{"formula": "pristine W(110)", "case": "tetrakis(dimethylamido)hafnium adsorbed on a full inhibitor layer of pentanenitrile (bound by BuCN → C5H8N* + ½ H2; 2.7 per nm²), less one molecule per cell,, in-plane cell area 1.48 nm², pressure of the gas 10 Pa", "xc": "transition-state theory on rev-vdW-DF2//r2SCAN+rVV10", "remark": "not checked against measurements; its electronic state is in doubt; with estimated vibrations", "log₁₀ of the equilibrium fractional surface coverage of the undissociated molecule at 250 °C, reactions excluded": -7.5}
{"formula": "Ge(100)-2×1:H, with a single H on every dimer atom", "case": "AsH3 adsorbed, in-plane cell area 1.28 nm², pressure of the gas 10 Pa", "xc": "transition-state theory on HSE06-D3(BJ)//r2SCAN+rVV10", "remark": "not checked against measurements", "log₁₀ of the equilibrium fractional surface coverage of the undissociated molecule at 250 °C, reactions excluded": -7.6}
{"formula": "pristine Cu(111)", "case": "bis(ethylcyclopentadienyl)ruthenium adsorbed on a full inhibitor layer of isopropanol (bound by iPrOH → C3H7O* + ½ H2; 3.4 per nm²), in-plane cell area 1.48 nm², pressure of the gas 10 Pa", "xc": "transition-state theory on r2SCAN+rVV10", "remark": "not checked against measurements; with estimated vibrations", "log₁₀ of the equilibrium fractional surface coverage of the undissociated molecule at 250 °C, reactions excluded": -9.3}
{"formula": "TiN(100) (clean surface)", "case": "MoCl5 adsorbed on a full inhibitor layer of phenol (bound by phenol → C6H5O* + ½ H2; 5.6 per nm²), less one molecule per cell,, in-plane cell area 1.78 nm², pressure of the gas 10 Pa", "xc": "transition-state theory on rev-vdW-DF2//r2SCAN+rVV10", "remark": "not checked against measurements; each molecule is taken to wait as the bound ion; its electronic state is in doubt; the adsorbed precursor has a lower state, perhaps behind a barrier; the adsorbed precursor is ionized, so this holds only at about one per cell; with estimated vibrations", "log₁₀ of the equilibrium fractional surface coverage of the undissociated molecule at 400 °C, reactions excluded": -1.5}
{"formula": "a-SiO2 with an OH site density of 4.1 sites/nm²", "case": "bis(cyclopentadienyl)nickel adsorbed on a full inhibitor layer of (dimethylamino)trimethylsilane (bound by SiMe3(NMe2) + H* → SiC3H9* + C2H7N; 2.8 per nm²), in-plane cell area 1.45 nm², pressure of the gas 10 Pa", "xc": "transition-state theory on optB88-vdW//r2SCAN+rVV10", "remark": "not checked against measurements; one patch of a glass that a learned potential made; the slab has a lower form; with estimated vibrations", "log₁₀ of the equilibrium fractional surface coverage of the undissociated molecule at 250 °C, reactions excluded": -5.9}
{"formula": "amorphous Al2O3 with 7.2 OH per nm², carrying the product of O-H* + Ru(acac)2(CO)2 → O-Ru(acac)(CO)2* + Hacac", "case": "H2 adsorbed, in-plane cell area 2.22 nm², pressure of the gas 10 Pa", "xc": "transition-state theory on rev-vdW-DF2//r2SCAN+rVV10", "remark": "not checked against measurements; one patch of a glass that a learned potential made; the slab has a lower form", "log₁₀ of the equilibrium fractional surface coverage of the undissociated molecule at 250 °C, reactions excluded": -5.1}
{"formula": "amorphous HfO2 with 6.7 OH per nm²", "case": "tetrakis(dimethylamido)hafnium adsorbed on a full inhibitor layer of pinacolborane (bound by HBpin + H* → BC6H12O2* + H2; 3.3 per nm²), 1.19 nm² cell, gas at 10 Pa", "xc": "transition-state theory on HSE06-D3(BJ)//r2SCAN+rVV10", "remark": "not checked against measurements; one patch of a glass that a learned potential made; with estimated vibrations", "log₁₀ of the equilibrium fractional surface coverage of the undissociated molecule at 250 °C, reactions excluded": -9.5}
{"formula": "amorphous MoO3 with 4.1 OH per nm² (a model of molybdenum's native oxide)", "case": "HfCl4 adsorbed on a full inhibitor layer of bis(dimethylamino)dimethylsilane (bound by SiMe2(NMe2)2 + H* → SiC4H12N* + C2H7N; 2.0 per nm²), less one molecule per cell,, 1.46 nm² cell, gas at 10 Pa", "xc": "transition-state theory on r2SCAN+rVV10", "remark": "not checked against measurements; one patch of a glass that a learned potential made; with estimated vibrations", "log₁₀ of the equilibrium fractional surface coverage of the undissociated molecule at 250 °C, reactions excluded": -2.1}
{"formula": "hydroxylated wurtzite ZnO(0001), with 5.6 bridging OH per nm²", "case": "MoCl5 adsorbed on a full inhibitor layer of aniline (bound by aniline + OH* → C6H6N* + H2O; 4.9 per nm²), less one molecule per cell,, 1.44 nm² cell, gas at 10 Pa", "xc": "transition-state theory on rev-vdW-DF2//r2SCAN+rVV10", "remark": "not checked against measurements; the adsorbed precursor is ionized, so this holds only at about one per cell; the polar slab has an unscreened field; with estimated vibrations", "log₁₀ of the equilibrium fractional surface coverage of the undissociated molecule at 400 °C, reactions excluded": -7.4}
{"formula": "OH-covered Cu2O(100) (5.6 bridging OH per nm²), a model for native Cu oxide", "case": "bis(ethylcyclopentadienyl)ruthenium adsorbed on a full inhibitor layer of 3-hexyne (bound by hexyne + H* → C6H11*; 2.8 per nm²), less one molecule per cell,, in-plane cell area 1.43 nm², pressure of the gas 10 Pa", "xc": "transition-state theory on optB88-vdW//r2SCAN+rVV10", "remark": "not checked against measurements; with estimated vibrations", "log₁₀ of the equilibrium fractional surface coverage of the undissociated molecule at 250 °C, reactions excluded": -2.5}
{"formula": "pristine Ir(111)", "case": "MoCl5 adsorbed on a full inhibitor layer of (dimethylamino)trimethylsilane (bound by SiMe3(NMe2) → SiC5H14N* + ½ H2; 1.9 per nm²), in-plane cell area 1.59 nm², pressure of the gas 10 Pa", "xc": "transition-state theory on optB88-vdW//r2SCAN+rVV10", "remark": "not checked against measurements; it binds more strongly between the inhibitors; the adsorbed precursor is ionized, so this holds only at about one per cell; with estimated vibrations", "log₁₀ of the equilibrium fractional surface coverage of the undissociated molecule at 400 °C, reactions excluded": -1.8}
{"formula": "hydroxylated rutile SnO2(110), with 4.7 terminal OH and 4.7 bridging OH per nm²", "case": "MoOCl4 adsorbed, in-plane cell area 1.29 nm², pressure of the gas 10 Pa", "xc": "transition-state theory on rev-vdW-DF2//r2SCAN+rVV10", "remark": "not checked against measurements; a lower, reacted state exists; includes a surface proton's move; sensitive to the slab's thickness", "log₁₀ of the equilibrium fractional surface coverage of the undissociated molecule at 250 °C, reactions excluded": -5.0}